{"compound": "orthorhombic Ag₂MgScF₇", "space_group": "Imm2", "method": "DFT (r2SCAN)", "calculated E_g (nonpolar reference) [eV]": 2.47}
{"compound": "orthorhombic Sr₂SmCu₂GaO₇", "space_group": "Ima2", "method": "DFT (r2SCAN)", "remark": "4f levels left out", "calculated E_g (nonpolar reference) [eV]": 0.41}
{"compound": "Ba6AsP3", "space_group": "R3", "method": "r2SCAN+rVV10", "calculated E_g (nonpolar reference) [eV]": 1.07}
{"compound": "orthorhombic Ca₂BiMnO₆", "space_group": "Cmc2₁", "method": "r2SCAN+U", "calculated E_g (nonpolar reference) [eV]": 2.14}
{"compound": "trigonal BaNbVO₆", "space_group": "P3", "method": "DFT (r2SCAN)", "calculated E_g (nonpolar reference) [eV]": 2.15}
{"compound": "orthorhombic Ca₂ScAlS₅", "space_group": "Cmc2₁", "method": "DFT (r2SCAN)", "calculated E_g (nonpolar reference) [eV]": 0.84}
{"compound": "hexagonal Ca₂Ti₃O₈", "space_group": "P6₃mc", "method": "DFT (r2SCAN)", "calculated E_g (nonpolar reference) [eV]": 3.04}
{"compound": "orthorhombic Sr₂MnZrS₅", "space_group": "Cmc2₁", "method": "DFT (r2SCAN)", "calculated E_g (nonpolar reference) [eV]": 0.38}
{"compound": "orthorhombic Mg₂ZnSeS₂", "space_group": "Cmc2₁", "method": "DFT (r2SCAN)", "calculated E_g (nonpolar reference) [eV]": 2.20}
{"compound": "orthorhombic Sc₃AlO₆", "space_group": "Cmc2₁", "method": "DFT (r2SCAN)", "calculated E_g (nonpolar reference) [eV]": 3.89}
{"compound": "SrTi2O5", "space_group": "C2", "method": "DFT (r2SCAN)", "calculated E_g (nonpolar reference) [eV]": 2.26}
{"compound": "rhombohedral MoO₃", "space_group": "R3c", "method": "DFT (r2SCAN)", "calculated E_g (nonpolar reference) [eV]": 0.68}
{"compound": "Zn3Ga2Se6", "space_group": "R3", "method": "DFT (r2SCAN)", "calculated E_g (nonpolar reference) [eV]": 1.31}
{"compound": "triclinic W₂OF₈", "space_group": "P1", "method": "r2SCAN+U+rVV10", "calculated E_g (nonpolar reference) [eV]": 1.75}
{"compound": "monoclinic Na₄Ni₇(PO₄)₆", "space_group": "Cm", "method": "r2SCAN+U", "calculated E_g (nonpolar reference) [eV]": 3.38}
{"compound": "monoclinic Ba₅Mo₂O₁₀", "space_group": "Cc", "method": "r2SCAN+U", "calculated E_g (nonpolar reference) [eV]": 1.37}
{"compound": "orthorhombic La₂CuGaS₅", "space_group": "Cmc2₁", "method": "DFT (r2SCAN)", "calculated E_g (nonpolar reference) [eV]": 1.03}
{"compound": "Ca2ZnMoN4", "space_group": "Pmn21", "method": "DFT (r2SCAN)", "calculated E_g (nonpolar reference) [eV]": 1.31}
{"compound": "hexagonal WSe₂", "space_group": "P6₃mc", "method": "r2SCAN+rVV10", "calculated E_g (nonpolar reference) [eV]": 1.22}
{"compound": "orthorhombic Cu₂Sc₂O₅", "space_group": "Pna2₁", "method": "DFT (r2SCAN)", "calculated E_g (nonpolar reference) [eV]": 0.29}
{"compound": "monoclinic InGa₇N₈", "space_group": "Cm", "method": "DFT (r2SCAN)", "calculated E_g (nonpolar reference) [eV]": 1.41}
{"compound": "orthorhombic Ca₄Bi₆O₁₃", "space_group": "Amm2", "method": "DFT (r2SCAN)", "calculated E_g (nonpolar reference) [eV]": 2.17}
{"compound": "monoclinic Mg₂(AsO₄)F", "space_group": "Cc", "method": "DFT (r2SCAN)", "calculated E_g (nonpolar reference) [eV]": 4.91}
{"compound": "orthorhombic SrCaZnSbAs", "space_group": "Cmc2₁", "method": "r2SCAN+rVV10", "calculated E_g (nonpolar reference) [eV]": 0.46}